First-principles data

- F-covered α-cristobalite SiO2(101), 4.9 F per nm², ligand transfer F* + HCl → Cl* + HF, which hands Cl to a top Si atom (originally bonded to 3 O and 1 F), 1.63 nm² cell: rev-vdW-DF2//r²SCAN+rVV10 (remark: r2SCAN+rVV10 missed its lab check on barriers) reaction barrier with respect to the adsorbed reactant 1.68 eV, apparent activation barrier relative to the separated reactants 1.52 eV, reverse barrier from the adsorbed products 1.20 eV, E_a,overall (largest rise from any state to a later one, incl. desorption) 1.68 eV
- silicon (100)-(2×1) with a single hydrogen on each dimer atom, etch step (*Si)2(*SiH)SiH + Cl2(g) → (*Si)(*SiH)SiHCl + *SiCl (Cl2 breaking the Si-Si back bond), 1.18 nm² cell: r²SCAN+rVV10 (remark: this method missed its lab check on barriers; a lower path may exist; other bonds change too; the saddle covers only part of the step) reaction barrier with respect to the adsorbed reactant 0.46 eV, apparent activation barrier relative to the separated reactants 0.20 eV, E_a,rev 2.35 eV, effective activation energy E_a,eff (largest uphill climb from any state to a later one) 0.46 eV